Simulation summary

adsorbed CH3C(O)2CHC(CH2)O on Mo(111) was studied in rev-vdW-DF2, where its d_min(C–Mo), adsorbate C to surface Mo equals 2.31 Å, its d_min(O–Mo), adsorbate O to surface Mo equals 1.93 Å, its longest intra-adsorbate C-C bond length equals 1.53 Å and its longest C-O bond length in the adsorbate equals 1.45 Å.

the surface dissociation step SiHF3* + * → SiF3* + H* on Co/Si-terminated CoSi(100) was studied in r2SCAN+rVV10//rev-vdW-DF2 (remark: not checked against measurements; the slab's lower magnetic state isn't used), where its reaction energy with each species adsorbed separately equals 0.07 eV.

Within ωB97M-V/SMD//B3LYP-D4, the aqueous cleavage of the Si-N bond of Si(NHSiH3)(NH2)2-NHSiH3 (a cluster model of silicon nitride) by HF2⁻ (3 further explicit waters, etchant at 1 mol/L, associative path) (remark: this method missed its lab check) is found to have a ΔE_elec of the reactant complex vs. separated reactants of -48.8 kJ/mol, an electronic energy of transition state 1 (silicon–fluorine bond formation) referenced to the infinitely separated reactants of -46.8 kJ/mol, an electronic energy ΔE of the first intermediate (an adduct) with the separated reactants as zero of -111.1 kJ/mol, an electronic energy change from the isolated reactants to transition state 2 (2 transfers of hydrogen) of -31.1 kJ/mol, an electronic energy of the second reaction intermediate (adduct) measured from the reactants at infinite separation of -41.9 kJ/mol and an electronic energy ΔE of the third reaction intermediate (adduct) measured from the separated reactants of -38.1 kJ/mol.

Within scalar-relativistic Hartree-Fock, an isolated neutral Co–Kr atom pair (lowest electronic state found, relative to the separate atoms) (remark: not checked against measurements) is found to have an interaction energy at a separation of 0.6 Å of 884.0 eV, an interaction energy at a separation of 0.7 Å of 519.6 eV, an interaction energy at a separation of 0.8 Å of 305.6 eV, an interaction energy at a separation of 0.9 Å of 182.6 eV, an interaction energy at a separation of 1 Å of 114.8 eV and an interaction energy at a separation of 1.1 Å of 74.79 eV.

Within r2SCAN+rVV10, an unsupported 8-cation-layer (101) slab cleaved from ferroelectric o-Hf0.5Zr0.5O2 (Pca21) (polar axis c, Hf and Zr in alternate planes, with 1 × (F⁻ added on the positive face and H⁺ added on the negative face) per 37 Å² cell) (remark: not checked against measurements) is found to have an average Bader charge on the cations of cation plane 1, counting from the surface with positive polarization charge of 2.62 e, an average Bader charge on the cations of cation plane 2, counting from the surface with positive polarization charge of 2.66 e, an average Bader charge on the cations of cation plane 3, counting from the surface with positive polarization charge of 2.67 e, an average Bader charge on the cations of cation plane 4, counting from the surface with positive polarization charge of 2.67 e, an average Bader charge on the cations of cation plane 5, counting from the surface with positive polarization charge of 2.67 e and an average Bader charge on the cations of cation plane 6, counting from the surface with positive polarization charge of 2.67 e.

an extra Na atom in amorphous SiO2 of low density (charge 0, mean over cells) was studied in DFT-r2SCAN (remark: the glass is a bond-switching model; charge or spin leaves the guest in some cells), where its Bader atomic charge of Na at the TS of the hop equals 0.67 e, its transition-state total magnetic moment for migration equals 1 Bohr magnetons, its closest-atom distance from Na in the transition-state configuration for migration equals 2.51 Å and its E_strain of the glass (transition state of migration) equals 1.40 eV.

Within DFT-HSE06, O at an interstitial site in amorphous In-Ga-Zn oxide (In:Ga:Zn = 3:2:1 at. ratio) (at a site where it rests at charge 0 as a peroxide ion, with O bonded to In at 2.13 Å, and O bonded to In at 2.26 Å, In at 2.36 Å, In at 2.37 Å) (remark: a learned potential made the glass; not checked against measurements, and a related check on crystals missed; a single hole may be bound too weakly; one site in one model) is found to have an effective correlation energy U_eff of -1.58 eV.

Within DFT-r2SCAN, an O atom (bonded to 2 In and 1 Ga; to 3 In and 1 Ga without the defect; 2.89 Å from the defect) at an O vacancy holding one H (charge -1; as H on metal; the missing O was bonded to 1 In, 2 Ga and 1 Zn; nearest metals Ga at 2.0 Å, Zn at 2.0 Å, Ga at 2.2 Å, In at 2.4 Å and Zn at 3.3 Å) in amorphous InGaZnO4 (remark: such values missed their lab check; a learned potential made the glass; it may ionize in a larger cell; metals trap two of the electrons, and in HSE06 such forms are almost never as stable as charge +1) is found to have a ¹⁷O quadrupole coupling C_Q (eQV_zz/h) of -4.91 MHz and an electric-field-gradient (EFG) asymmetry η of 0.71.

Within transition-state theory on optB88-vdW//r2SCAN+rVV10, (cyclopentadienyl)tris(dimethylamido)hafnium adsorbed on a full inhibitor layer of methanesulfonic acid (bound by MeSO3H + OH* → CH3SO3* + H2O; 4.2 per nm²), less one molecule per cell, on amorphous HfO2 with 6.7 OH/nm² (1.19 nm² cell) (remark: not checked against measurements; one patch of a glass that a learned potential made; the reference layer relaxed to a lower form; with estimated vibrations) is found to have an Arrhenius desorption activation energy of the intact molecule at 250 °C of 1.01 eV, a log10 k_des (k_des in s⁻¹) for desorption of the intact molecule at 150 °C of 7.0, a log10 k_des (k_des in s⁻¹) for desorption of the intact molecule at 250 °C of 9.3 and a log10 k_des (k_des in s⁻¹) for desorption of the intact molecule at 350 °C of 10.9.

an additional Al atom in organosilicate glass (SiCOH) containing one CH3 group for every three Si (charge 0, mean over cells' lowest sites) was studied in DD-PBE0 on r2SCAN geometries (remark: not checked against measurements; the glass is a bond-switching model), where its solution energy (atomic Al reference) equals -1.22 eV.

Within HSE06 ΔSCF, a Hf atom (bonded to 8 O at 2.07 to 2.50 Å; 4.8 Å into the amorphous HfO2 from the SiO2/HfO2 interface nearest the channel's lower face) in a stack of HfO2/SiO2 (Al-doped) on Si(001) (remark: atoms' shifts narrowly missed their lab check; one small model of the interface; a final state kept from drawing electrons into an empty level; the frozen core made Hf's shifts 21% too large in test molecules) is found to have a hafnium 4f binding energy minus its average over the interior of the amorphous HfO2 layer of 0.20 eV.

Ruddlesden-Popper Sr2TiO4 ((001) film clamped to the lattice of SrRuO3, space group I4/mmm, the ideal Ruddlesden-Popper cell's axes a ≤ b) was studied in r2SCAN+rVV10 (remark: this method missed its lab check; r2SCAN+rVV10 missed a lab check of how strain shifts anatase's soft mode), where its soft-mode frequency along the a axis equals 116 1/cm, its ω_soft (E ∥ b) equals 116 1/cm, its soft phonon frequency for polarization along c equals 221 1/cm, its Δε_soft/ε_ion along a equals 0.91, its b-axis soft-mode contribution normalized to the b-axis ionic dielectric constant equals 0.91 and its relative weight of the soft mode in the phonon part of the permittivity (E ∥ c) equals 0.29.

An In atom (neighbours O at 2.11, 2.13, 2.15, 2.18 and 2.19 Å; nearest metal In at 3.01 Å; 2.7 Å from the defect) at an O vacancy (charge +1; the missing O was bonded to 3 In; nearest metals In at 1.8 Å, In at 2.3 Å, In at 2.7 Å, In at 3.8 Å and In at 3.9 Å) in amorphous InGaZnO_x (In/Ga/Zn molar ratio 4/1/1) was studied in LAK on r2SCAN geometries (remark: not checked against measurements; a learned potential made the glass; it may ionize in a larger cell; the isotropic part lacks core polarization; this form is never the stable one in HSE06), where its isotropic hyperfine constant A_iso of ¹¹⁵In equals 151 MHz, its ¹¹⁵In A-tensor principal value (smallest by absolute value) equals 144 MHz, its middle eigenvalue of the In-115 hyperfine matrix (ordered by magnitude) equals 144 MHz and its strongest principal hyperfine coupling to the indium-115 nucleus equals 166 MHz.

An In atom (neighbours O at 2.09, 2.10, 2.16, 2.17 and 2.17 Å; nearest metal In at 3.22 Å; 2.23 Å from the defect) at an O vacancy (charge +1; the missing O was bonded to 2 In and 1 Ga; nearest metals Ga at 1.9 Å, In at 2.2 Å, In at 2.6 Å, In at 3.5 Å and In at 3.7 Å) in amorphous InGaZnO_x (In/Ga/Zn molar ratio 3/1/1) was studied in DFT-r2SCAN (remark: a learned potential made the glass; it may ionize in a larger cell; this form is never the stable one in HSE06), where its s-projected atomic spin population (PAW sphere) equals 0.007 electrons, its on-site p spin magnetisation within the PAW radius equals 0.004 electrons and its n_d↑ − n_d↓ in the atom's PAW sphere equals 0.003 electrons.

wurtzite AlN with 8.33% Zn and 8.33% Ti on the cation sublattice ((0001) film at +3% biaxial strain, one quasi-random Al40Zn4Ti4N48 cell, single domain) was studied in DFT-r2SCAN (remark: not checked against measurements), where its elastic stiffness C11 equals 324 GPa, its elastic stiffness C12 equals 104 GPa, its elastic stiffness C13 equals 109 GPa, its elastic stiffness C33 equals 246 GPa and its elastic stiffness C44 equals 121 GPa.

YNiGa (space group Pnma) (r2SCAN structure, axes b < a < c) was studied in DFT-PBEsol, where its mean Fermi velocity v_F equals 3.67 ×10⁵ m/s.

polar orthorhombic (Pca21) ZrO2 with Ca on 3.12% of the cation sites and compensating vacancies on 1.56% of the O sites ((111) film at -3% biaxial strain, one quasi-random Zr31CaO63 cell, uniform polarization reversal with oxygen crossing the cation planes, through Pbcm) was studied in r2SCAN+rVV10, where its average volume per cation in the transition-state structure equals 32.40 Å³ and its computed electronic band gap (at the transition state) equals 3.66 eV.

the perovskite polymorph of SrTiO3 ((111) film at +0.5% biaxial strain, space group Cc, pseudocubic axes a ≤ b ≤ c) was studied in r2SCAN+rVV10 (remark: this method missed its lab check; functionals disagree on how polar it is; the cell is polar, so this may be a frozen ferroelectric's response; its symmetry isn't settled; r2SCAN+rVV10 missed a lab check of how strain shifts anatase's soft mode; omits the quantum motion that keeps real SrTiO3 non-polar), where its soft-mode frequency along the a axis equals 27 1/cm, its ω_soft (E ∥ b) equals 26 1/cm, its soft phonon frequency for polarization along c equals 26 1/cm, its Δε_soft/ε_ion along a equals 0.24, its b-axis soft-mode contribution normalized to the b-axis ionic dielectric constant equals 0.40 and its relative weight of the soft mode in the phonon part of the permittivity (E ∥ c) equals 0.40.

Within RPBE ΔSCF on r2SCAN+rVV10 geometries, a surface Si atom (bonded to 2 Si and 4 Ti, and to Sn of the adsorbate; 0.1 Å below the adsorbate-free surface's top heavy atom) beside reacted Sn(NMe2)4 (split into C2H6NSn (on Si and Ti), 2 × C2H6N (on Ti) and C2H6N (on Si)) on bare C54-TiSi2(001) (coverage 0.64 per nm²) (remark: its lab check passed, but had no case like this; the thin slab distorts; the surface is metastable, as it has a lower form; other products may be lower) is found to have a binding energy of the Si 2p3/2 photoemission line (zero at the Fermi level, calibrated using one measured line) of 99.13 eV and a ΔBE(Si 2p3/2) vs. the substrate peak of 0.05 eV.

The reaction Et2S2 → C2H5S* + C2H5S* (Et2S2 = diethyl disulfide) on clean TiN(100) (1.16 nm² cell, gas at 10 Pa) was studied in transition-state theory on optB88-vdW//r2SCAN+rVV10 (remark: r2SCAN+rVV10 missed its lab check on sticking probabilities; an upper limit; no saddle was found), where its log10 of the reaction probability per impingement at T = 250 °C equals 0.0.

Within DFT-r2SCAN, an Al vacancy defect in alpha-Al2O3 (space group R-3c, no. 167) (net spin 3 μB at charge +2 and 2 μB at charge +1) (remark: the same atoms are lower as another defect; the spin is unsure; such energies were too low in their lab check) is found to have a vertical photoluminescence energy for electron capture at charge +2 of 6.19 eV and a vertical absorption energy for exciting a valence band electron to the defect at charge +2 of 0.96 eV.

Within a collision-limit estimate on ωB97M(2)//PBE0-D3(BJ), the gas-phase reaction GaMe3(NCMe) → GaMe3 + MeCN (NCMe: acetonitrile) (remark: not checked against measurements) is found to have an upper bound on log10(k∞/s⁻¹) at 200 °C of 12.5.

The reaction [C4H9O3P]H* + Hf(NEtMe)4 → [C4H9O3P]Hf(NEtMe)3* + HNEtMe (Hf(NEtMe)4 = tetrakis(ethylmethylamido)hafnium) at a full inhibitor layer of butylphosphonic acid (bound by BuPO3H2 + OH* → PC4H10O3* + H2O; 3.4 per nm²) on amorphous SiO2 with 4.1 OH/nm² (1.45 nm² cell, gas at 10 Pa) was studied in transition-state theory on ωB97M-V//r2SCAN+rVV10 (remark: not checked against measurements; a chelated product may be lower; one patch of a glass that a learned potential made; the slab has a lower form; with estimated vibrations), where its log10 of the first-order rate constant for desorption of the gaseous product in s⁻¹ at 250 °C equals 12.3.

Within DFT-PBEsol, tetragonal Hf0.75Zr0.25O2 (P42/nmc) (stress-free, one quasi-random Hf24Zr8O64 cell) is found to have a shortest cell edge in the pseudocubic setting of 5.051 Å, a median of the three pseudocubic lattice parameters of 5.051 Å and a longest pseudocubic lattice constant of 5.171 Å.

Within r2SCAN+rVV10, an O atom (in C2H3O; bonded to C, and to Si of the surface) of reacted acetic acid (split into C2H3O (on Co and Si) and OH (on Si)) on uncovered (111) face of CoSi2 with a terminal silicon–cobalt–silicon trilayer (coverage 0.91 per nm²) (remark: other products may be lower) is found to have an O-C bond distance of 1.32 Å, a distance from adsorbate O to the bonded surface Si atom of 1.75 Å and a vertical offset Δz from the highest non-H atom of the pre-adsorption surface of 1.6 Å.

Within transition-state theory on RPBE//r2SCAN+rVV10, the ligand transfer F* + AlCl3 → Cl* + AlFCl2, which hands Cl to a top Zr atom (originally bonded to 5 F and 3 O) on F-terminated m-ZrO2(-111) (18.0 F nm⁻²) (1.33 nm² cell) (remark: r2SCAN+rVV10 missed its lab check on barriers; a higher saddle may lie on the way; the products lie above the transition state; the starting site has a lower form; the surface is metastable, as it has a lower form) is found to have a log10(rate/s⁻¹) per free site, from the gas at 1 Torr and 250 °C of -11.8 and a log10(rate/s⁻¹) per free site, from the gas at 1 Torr and 350 °C of -9.9.

An O atom (neighbours Zn at 1.99 Å (which has 4 O), In at 2.05 Å (4 O), In at 2.12 Å (5 O), Zn at 2.12 Å (4 O); 3.0 Å from the defect) at an O vacancy (charge 0; the missing O was bonded to 1 In, 1 Ga and 1 Zn; nearest metals Ga at 1.6 Å, Zn at 1.6 Å, In at 2.0 Å, In at 3.5 Å and Ga at 3.6 Å) in amorphous InGaZnO_x (In/Ga/Zn molar ratio 2/1/2) was studied in r2SCAN with a full core hole (remark: such values missed their lab check; a learned potential made the glass), where its E_onset(with defect) − E_onset(without defect) for the same atom's O K-edge absorption equals -0.35 eV and its E_centroid(with defect) − E_centroid(without defect) for the same atom's O K-edge absorption equals 0.03 eV.

A monovacancy in C (space group Fd-3m, no. 227) (charge +1, spin 1/2, about C2v symmetry, nucleus: C with 3 C at 1.48 to 1.50 Å, with the most spin, mean of 2 alike) was studied in DFT-HSE06, where its isotropic HFCC for ¹³C equals 170 MHz, its dipolar ¹³C hyperfine coupling constant T (A∥ = a_iso + 2T) equals 53.4 MHz, its Voronoi spin population of the atom equals 0.505 electrons, its s-projected spin magnetization within the atom's PAW sphere equals 0.033 electrons and its spin-up minus spin-down p occupation in the atom's PAW sphere equals 0.294 electrons.

Interstitial Re in Si (net spin 0 μB at charge +1 and 1 μB at charge 0) was studied in DFT-r2SCAN (remark: such energies were too low in their lab check), where its vertical photoluminescence energy for electron capture at charge +1 equals 0.26 eV, its vertical optical ionization energy, electron to the conduction band, initial charge state 0 equals 0.30 eV, its vertical emission energy for radiative hole capture at charge state 0 equals 0.47 eV and its vertical absorption energy for exciting a valence band electron to the defect at charge +1 equals 0.51 eV.

Within DFT-r2SCAN, an In atom (with a share of the trapped electrons; neighbours O at 2.06, 2.23, 2.24 and 2.26 Å; nearest metal Zn at 2.73 Å; 4.39 Å from the defect) at interstitial H (charge -1; as a hydroxyl; nearest metals Zn at 2.4 Å, Zn at 2.5 Å, In at 2.5 Å, In at 2.6 Å and In at 2.7 Å) in a-InZnO (In:Zn = 1:1) (remark: a learned potential made the glass; it may ionize in a larger cell; metals trap two of the electrons, and in HSE06 such forms are almost never as stable as charge +1; includes a lasting rearrangement of the glass) is found to have a change in s-orbital occupation in the atomic sphere relative to the same atom in the defect-free structure of 0.10.

Within rev-vdW-DF2, ring-C6 adsorbed on Rh(211) (ring-C6: a ring of bare carbon atoms) (remark: this method missed its lab check) is found to have a ΔE_f [CH4(g)/H2(g) reference] of 10.15 eV.

An O atom (bonded to C, and to Mg of the surface; accepting an H bond from O) of intact adsorbed acetylacetone (enol) on clean MgO(100) (coverage 0.71 per nm²) was studied in r2SCAN on r2SCAN+rVV10 geometries (remark: at best metastable, as a reacted form is lower), where its Q_Bader of O (ground state) equals -1.24 e.